Computed values

Compound; Symmetry; Functional; θD^el [K]
NiMnFeCa₄C₅; Cm; PET-OMat-S (machine-learned potential); 394.1
SnCa₂Ba; Cmcm; PBEsol; 183.2
Ni₄Hf₃Ge₂Si₂; Immm; r2SCAN; 449.1
Al3In5P8; C2/m; PET-OMat-S (machine-learned potential); 256.4
AgRaLiAs₂; F222; r2SCAN; 253.2
GaNiTa; P6̄m2; PBEsol; 382.8
Sn₂SiGe₃; I4̄m2; PBEsol; 295.5
Au₃Ba₄; C2/m; r2SCAN; 111.6
Al₂PbSrO₆; Fm3̄m; PBEsol+D3(BJ); 539.9
Ga₃WHf₂; R3̄m; HSE06; 359.2
PtBa₂; R3̄m; PBEsol; 102.5
Sc₆P₂As₃Sb; C2/m; r2SCAN; 426.9